R3m InGaZnO<sub>4</sub> with 11.1% of the Ga atoms replaced by Si (1.4×10²¹ cm⁻³), crystal with Ga and Zn in separate layers, periodic array of neutral dopants, at the undoped r2SCAN lattice, no spin-orbit coupling
functional: HSE06 on r2SCAN geometries
remark: this method missed its lab check
rise of the absorption edge (undoped host with as many electrons in rigid bands): 1.341 eV
optical effective mass (undoped host with as many electrons in rigid bands): 0.455 m_e
unscreened plasma energy (undoped host with as many electrons in rigid bands): 2.03 eV

β-phase Ga<sub>2</sub>O<sub>3</sub> (C2/m) doped on O sites to F/(F + O) = 1.11 at.% (6.3×10²⁰ F atoms/cm³), periodic array of neutral dopants, site beside 3 Ga (1 of them tetrahedral), at the undoped r2SCAN lattice, site symmetry m, no spin-orbit coupling
functional: TASK on r2SCAN geometries
remark: the same calculation in HSE06 missed its lab check; another form is close in energy, and other methods may prefer it
rise of the absorption edge (undoped host with as many electrons in rigid bands): 0.781 eV
optical effective mass (undoped host with as many electrons in rigid bands): 0.406 m_e
unscreened plasma energy (undoped host with as many electrons in rigid bands): 1.47 eV

F-43m InP with [Mg_In] = 1.2×10²¹ cm⁻³ (6.25% of In sites), periodic array of neutral dopants, at the undoped r2SCAN+rVV10 lattice, no spin-orbit coupling
functional: TASK on r2SCAN geometries
remark: the same calculation in HSE06 missed its lab check
rise of the absorption edge: 0.603 eV
optical effective mass of the holes: 0.558 m_e
unscreened plasma energy: 1.74 eV

InP (F-43m) at a substitutional Te doping level of 3.1×10²⁰ cm⁻³ (P-site dopant fraction x = 1.56%), periodic array of neutral dopants, at the undoped r2SCAN+rVV10 lattice, no spin-orbit coupling
functional: r2SCAN
remark: the same calculation in HSE06 missed its lab check
rise of the absorption edge (undoped host with as many electrons in rigid bands): 0.893 eV
optical effective mass (undoped host with as many electrons in rigid bands): 0.258 m_e
unscreened plasma energy (undoped host with as many electrons in rigid bands): 1.28 eV

GaAs (F-43m) at a substitutional Te doping level of 3.4×10²⁰ cm⁻³ (As-site dopant fraction x = 1.56%), periodic array of neutral dopants, at the undoped r2SCAN lattice, no spin-orbit coupling
functional: LAK on r2SCAN geometries
remark: the same calculation in HSE06 missed its lab check; the sampled k-points may miss some valleys
rise of the absorption edge (undoped host with as many electrons in jellium): 0.520 eV
optical effective mass (undoped host with as many electrons in jellium): 0.190 m_e
unscreened plasma energy (undoped host with as many electrons in jellium): 1.58 eV

InAs (F-43m) with Cd on 6.25% of the In sites (1.1×10²¹ cm⁻³), periodic array of neutral dopants, at the undoped r2SCAN+rVV10 lattice, no spin-orbit coupling
functional: TASK on r2SCAN geometries
remark: the same calculation in HSE06 missed its lab check
rise of the absorption edge: 0.570 eV
optical effective mass of the holes: 0.490 m_e
unscreened plasma energy: 1.77 eV

ZnO (P63mc) with H on 6.25% of the O sites (2.6×10²¹ cm⁻³), periodic array of neutral dopants, at the undoped r2SCAN lattice, site symmetry 3m, no spin-orbit coupling
functional: HSE06 on r2SCAN geometries
remark: this method missed its lab check; another form is close in energy, and other methods may prefer it
rise of the absorption edge (undoped host with as many electrons in rigid bands): 1.999 eV
optical effective mass (undoped host with as many electrons in rigid bands): 0.550 m_e
unscreened plasma energy (undoped host with as many electrons in rigid bands): 2.57 eV

InP (F-43m) with Te on 3.12% of the P sites (6.1×10²⁰ cm⁻³), periodic array of neutral dopants, at the undoped r2SCAN+rVV10 lattice, no spin-orbit coupling
functional: r2SCAN
remark: the same calculation in HSE06 missed its lab check; the sampled k-points may miss some valleys
rise of the absorption edge (undoped host with as many electrons in jellium): 0.985 eV
optical effective mass (undoped host with as many electrons in jellium): 0.270 m_e
unscreened plasma energy (undoped host with as many electrons in jellium): 1.77 eV

heavily F-doped In<sub>2</sub>O<sub>3</sub> (Ia-3) with 2.08% substitution on the O sublattice (9.5×10²⁰ cm⁻³), periodic array of neutral dopants, at the undoped r2SCAN lattice, no spin-orbit coupling
functional: HSE06 on r2SCAN geometries
remark: this method missed its lab check
rise of the absorption edge (undoped host with as many electrons in rigid bands): 1.213 eV
optical effective mass (undoped host with as many electrons in rigid bands): 0.375 m_e
unscreened plasma energy (undoped host with as many electrons in rigid bands): 1.87 eV

SnO2 (P42/mnm) with Sb on 3.12% of the Sn sites (8.6×10²⁰ cm⁻³), periodic array of neutral dopants, at the undoped r2SCAN lattice, no spin-orbit coupling
functional: HSE06 on r2SCAN geometries
remark: this method missed its lab check
rise of the absorption edge (undoped host with as many electrons in rigid bands): 1.295 eV
optical effective mass (undoped host with as many electrons in rigid bands): 0.361 m_e
unscreened plasma energy (undoped host with as many electrons in rigid bands): 1.81 eV

Ge (Fd-3m) with In on 0.781% of the Ge sites (3.4×10²⁰ cm⁻³), periodic array of neutral dopants, at the undoped r2SCAN lattice, no spin-orbit coupling, conduction band edge taken at L
functional: LAK on r2SCAN geometries
remark: the same calculation in HSE06 missed its lab check
rise of the absorption edge (undoped host with as many holes in rigid bands): 0.406 eV
optical effective mass (undoped host with as many holes in rigid bands): 0.279 m_e
unscreened plasma energy (undoped host with as many holes in rigid bands): 1.30 eV

SnO<sub>2</sub> (P42/mnm) doped on the Sn site at an atomic ratio As/(As+Sn) of 4.17% (1.1×10²¹ cm⁻³), periodic array of neutral dopants, at the undoped r2SCAN lattice, no spin-orbit coupling
functional: r2SCAN
remark: the same calculation in HSE06 missed its lab check
rise of the absorption edge (undoped host with as many electrons in rigid bands): 1.486 eV
optical effective mass (undoped host with as many electrons in rigid bands): 0.405 m_e
unscreened plasma energy (undoped host with as many electrons in rigid bands): 1.98 eV